We ran PBEsol on rhombohedral GaTlF6 (R-3) and found that its Voigt–Reuss–Hill shear modulus is 23.70 GPa, its Hill Young's modulus EH is 55.74 GPa, its C11 is 52.53 GPa, its C12 is -1.51 GPa and its C13 is 27.37 GPa.

When rhombohedral Ga3Zn3Cu2 (R32) is calculated with HSE06, the D(E) averaged from about 0.2 eV below to about 0.2 eV above EF is 0.131 states/eV per atom.

We ran AM05 on trigonal VMoCr2N4 (P3m1) (P3m1 order with 4% unlike pairs) (remark: doubtful: it includes the strain energy of another functional's geometry) and found that its ΔE relative to the P-6m2 ordered structure (18% unlike pairs) is 9.103 meV/atom.

We ran r2SCAN0 on C2H12F6N6Ti (C2/m) (+2.4% biaxial strain in the (001) plane) and found that its calculated energy band gap is 5.74 eV.

When trigonal Zr3S3Se2Te (P3m1) (on the lattice of Ti3S3Se2Te) is calculated with rev-vdW-DF2, the D(E) averaged from about 0.2 eV below to about 0.2 eV above EF is 0.614 states/eV per atom.

When La2Cu2AlGa5 (Amm2) (-2.4% uniaxial strain along [001]) is calculated with r²SCAN, the lattice constant a is 6.136 Å, the b-axis lattice constant is 6.124 Å, the unit-cell parameter c is 10.14 Å, the D_calc is 6.802 g/cm^3, the average distance from each atom to its closest neighbor is 2.580 Å and the smallest first-neighbour distance of aluminum is 2.396 Å.

When chalcopyrite CdSnAs2 (I-42d) (+3% biaxial strain in the (001) plane) is calculated with r²SCAN, the perpendicular strain ε⊥ along the (001) normal is -3.604 %.

When KBaSrO6At (F-43m) is calculated with DD-PBE0, the calculated energy band gap is 4.14 eV.

We ran PBEsol on rutile hafnium oxide (P42/mnm) and found that its bulk modulus B is 229 GPa. Experiment gives HfO2 (PbCl2 type, Pnma) a bulk modulus of 340 GPa.

We ran PBEsol on tetragonal PdPtCo6 (P4/mmm) (+2.4% uniaxial strain along [110]) and found that its lattice constant a is 3.644 Å, its unit-cell parameter c is 7.086 Å, its D_calc is 11.56 g/cm^3, its average distance from each atom to its closest neighbor is 2.539 Å, its smallest first-neighbour distance of platinum is 2.546 Å and its longest Pt–neighbour distance in the first coordination sphere is 2.606 Å.

We ran EAM (force field) on tetragonal CuCo2Zr3 (P4/mmm) and found that its C44 is 74.09 GPa, its isotropic Poisson ratio (VRH) is 0.346, its isotropic aggregate VP is 4.850 km/s, its isotropic aggregate VS is 2.355 km/s and its elastic Debye temperature θD is 311.8 K.

We ran HSE06 on orthorhombic Cd3ZnSeTe3 (Amm2) and found that its calculated energy band gap is 1.47 eV.

We ran PET-OMat-S (machine-learned potential) on hexagonal InZr4MgC2 (P-6m2) and found that its Voigt–Reuss–Hill shear modulus is 54.48 GPa, its Hill Young's modulus EH is 136.8 GPa, its C11 is 208.4 GPa, its C12 is 61.30 GPa, its C13 is 35.74 GPa and its C33 is 166.4 GPa.

When CaZnAs (C2/m) is calculated with HSE06, the calculated energy band gap is 0.83 eV.

When orthorhombic Pb4SSeTe2 (Cmmm) is calculated with HSE06, the calculated energy band gap is 0.49 eV.

When Ba2CuInO3S (P4/nmm) (+4.5% shear strain between [110] and [001]) is calculated with SCAN+rVV10 (remark: doubtful: the cells may differ in a second way, such as a distortion that only some of them made, so their differences needn't come from the stated change), the strain energy Es is 4.963 meV/atom.

When monoclinic Ni3Fe7 (C2/m) (+1% uniaxial strain along [001]) is calculated with BEEF-vdW, the D(E) averaged from about 0.2 eV below to about 0.2 eV above EF is 0.991 states/eV per atom, the near-EF spin polarization is -40.01 % and the maximum site-projected spin moment is 2.476 μ_B.

When Hf5Mo4 (P-3m1) is calculated with PBEsol, the ΔHf is -0.03 eV/atom.

We ran PBEsol on tetragonal Mo3Ta5 (P4/mmm) (remark: doubtful: it relaxed to a cell whose proportions differ from the given one's by over 8%) and found that its C33 is 363.3 GPa, its C44 is 43.15 GPa, its highest phonon frequency at q = 0 for the cell used in the calculation is 236.2 1/cm, its isotropic Poisson ratio (VRH) is 0.374, its isotropic aggregate VP is 4.625 km/s and its isotropic aggregate VS is 2.071 km/s.

When tetragonal CdTl2ZnF6 (P4/mmm) (at 3 GPa) is calculated with vdW-DF-cx, the calculated energy band gap is 3.61 eV.

When tetragonal Ru2NdAsP (I4mm) is calculated with r²SCAN, the mean atomic volume is 17.6 Å3/atom.

When triclinic VHfSr2O6 (P-1) is calculated with PBE+U, the maximum site-projected spin moment is 0.980 μ_B.

When tetragonal CrMg4STe4 (I-4) is calculated with PBEsol, the mean atomic volume is 29.8 Å3/atom.

When trigonal CdCa2O3 (P-3m1) is calculated with r²SCAN, the bulk modulus B is 126 GPa.

We ran PET-OMat-S (machine-learned potential) on tetragonal PdPt2Co (P4/mmm) and found that its C44 is 88.73 GPa, its isotropic Poisson ratio (VRH) is 0.321, its isotropic aggregate VP is 4.295 km/s, its isotropic aggregate VS is 2.207 km/s and its elastic Debye temperature θD is 302.2 K.

When rhombohedral Sn3Ge12Si (R3m) is calculated with PBEsol, the mean atomic volume is 24.8 Å3/atom.

We ran HSE12s on cubic ZnCu2O4 (Fd-3m) and found that its maximum site-projected spin moment is 1.079 μ_B.

We ran HSE06 on Li8SnPbO8 (Amm2) and found that its mean atomic volume is 10.7 Å3/atom.

When tetragonal PbAgSeF (P4/nmm) (-2% biaxial strain in the (001) plane) is calculated with PET-OMAD-S (machine-learned potential), the mean atomic volume is 19.3 Å3/atom.

When tetragonal Zn4S3Se (P-4m2) is calculated with B3PW91, the calculated smallest valence-to-conduction band gap at the same k-point is 3.358 eV.

We ran PBEsol on MnIrCoGe (F-43m) and found that its elastic Debye temperature θD is 351.5 K.

When monoclinic VCoO4 (P2/c) is calculated with PBEsol, the ΔHf is -1.83 eV/atom.